We ran r2SCAN, of the electrons alone, at long wavelengths on LuPO$_{4}$ [P6$_{2}$22, #180] and found that its refractive index is 1.679 and its birefringence is 0.079. In experiments on LuPO4 (I41/amd), the refractive index is 1.855 (at 589 nm, along c).
When β-SrCN$_{2}$ is calculated with r2SCAN, of the electrons alone, at long wavelengths, the refractive index is 1.737 and the birefringence is 0.410.
We ran r2SCAN, of the electrons alone on Pt$_{2}$RbS$_{3}$ [R$\bar{3}$m, #166] and found that its refractive index is 2.698.
We ran r2SCAN, of the electrons alone, at long wavelengths on SrZn2As2 [P-3m1] and found that its refractive index is 3.283 and its birefringence is 0.185.
When KLiZnS2 [I-4m2] is calculated with r2SCAN, of the electrons alone, the refractive index is 2.021 and the birefringence is 0.161.
We ran r2SCAN, of the electrons alone, at long wavelengths on ZrO$_{2}$ [P$\bar{4}$2$_{1}$m, #113] and found that its refractive index is 2.277 and its birefringence is 0.086. Experiment gives ZrO2 (phase not stated) a refractive index of 2.17 and a size of the birefringence of 0.07.
When Bi$_{3}$Li$_{3}$Se$_{2}$S$_{4}$ [C2/m, #12] is calculated with r2SCAN, of the electrons alone, the refractive index is 3.533 and the birefringence is 0.827.
When Sr6CaH12Br2 [P-6] is calculated with r2SCAN, of the electrons alone, at long wavelengths, the refractive index is 1.954 and the birefringence is 0.015.
When AlLuF$_{6}$ [Pca2$_{1}$, #29] is calculated with r2SCAN, of the electrons alone, at long wavelengths, the refractive index is 1.424 and the birefringence is 0.018.
When NbTiNdO$_{6}$ [P2$_{1}$/c, #14] is calculated with r2SCAN, of the electrons alone, at long wavelengths, the refractive index is 2.315 and the birefringence is 0.167.
When Li2HPO4 [P21] is calculated with r2SCAN, of the electrons alone, at long wavelengths, the refractive index is 1.510 and the birefringence is 0.043.
We ran r2SCAN, of the electrons alone, at long wavelengths on RuAsTe [P2$_{1}$/c, #14] and found that its refractive index is 4.593 and its birefringence is 0.229.
When Zr$_{2}$La$_{2}$O$_{7}$ pyrochlore is calculated with r2SCAN, of the electrons alone, at long wavelengths, the refractive index is 2.113 and the birefringence is 0.000.
We ran r2SCAN, of the electrons alone, at long wavelengths on Zr$_{2}$Na$_{5}$F$_{13}$ [C2/m, #12] and found that its refractive index is 1.432 and its birefringence is 0.010.
We ran r2SCAN, of the electrons alone, at long wavelengths on BaMgO$_{4}$ [I4$_{1}$/amd, #141] and found that its refractive index is 1.825 and its birefringence is 0.001.
We ran r2SCAN, of the electrons alone, at long wavelengths on CaBe2(BO3)2 [P-1] and found that its refractive index is 1.669 and its birefringence is 0.063.
We ran r2SCAN, of the electrons alone, at long wavelengths on PbHgS$_{4}$C$_{4}$N$_{4}$ [I222, #23] and found that its refractive index is 2.025 and its birefringence is 0.499.
When InYP$_{2}$Se$_{6}$ [P2$_{1}$, #4] is calculated with r2SCAN, of the electrons alone, at long wavelengths, the refractive index is 2.802 and the birefringence is 0.072.
We ran r2SCAN, of the electrons alone, at long wavelengths on TiInLiS$_{4}$ [Imma, #74] and found that its refractive index is 3.004 and its birefringence is 0.827.
We ran r2SCAN, of the electrons alone, at long wavelengths on Ba2ZnUO6 [Fm-3m] and found that its refractive index is 2.124 and its birefringence is 0.000.
When CsHgTaTe4 [I-4] is calculated with r2SCAN, of the electrons alone, at long wavelengths, the refractive index is 2.520 and the birefringence is 0.257.
We ran r2SCAN, of the electrons alone, at long wavelengths on Ti$_{2}$O$_{5}$C$_{2}$N$_{2}$ [P$\bar{1}$, #2] and found that its refractive index is 2.182 and its birefringence is 0.417.
We ran r2SCAN, of the electrons alone, at long wavelengths on CdOHF [Pmn2$_{1}$, #31] and found that its refractive index is 1.700 and its birefringence is 0.054.
When zeta-V$_{2}$O$_{5}$ is calculated with r2SCAN, of the electrons alone, at long wavelengths, the refractive index is 2.237 and the birefringence is 0.427. Experiment gives V2O5 (Pmmn) a refractive index of 2.42.
We ran r2SCAN, of the electrons alone, at long wavelengths on ordered Sr$_{0.5}$Ca$_{0.5}$ZrO$_{3}$ [Pmc2$_{1}$, #26] and found that its refractive index is 2.064 and its birefringence is 0.012.
We ran r2SCAN, of the electrons alone, at long wavelengths on Sc$_{2}$H$_{3}$P$_{3}$O$_{9}$ [P6$_{3}$/m, #176] and found that its refractive index is 1.617 and its birefringence is 0.045.
When ZrVO3(PO4) [R-3] is calculated with r2SCAN, of the electrons alone, at long wavelengths, the refractive index is 1.774 and the birefringence is 0.003.
When FeSi$_{4}$P$_{4}$ [P1, #1] is calculated with r2SCAN, of the electrons alone, the refractive index is 3.829 and the birefringence is 0.183.
We ran r2SCAN, of the electrons alone, at long wavelengths on TiSnO4 [I-4m2] and found that its refractive index is 2.199 and its birefringence is 0.061.
We ran r2SCAN, of the electrons alone on InCdLiS$_{2}$ [R3m, #160] and found that its refractive index is 2.499 and its birefringence is 0.024.
When ScCl$_{3}$ [Immm, #71] is calculated with r2SCAN, of the electrons alone, at long wavelengths, the refractive index is 1.837 and the birefringence is 0.220.
We ran r2SCAN, of the electrons alone, at long wavelengths on orthorhombic RbTiF5 [#51] and found that its refractive index is 1.523 and its birefringence is 0.037.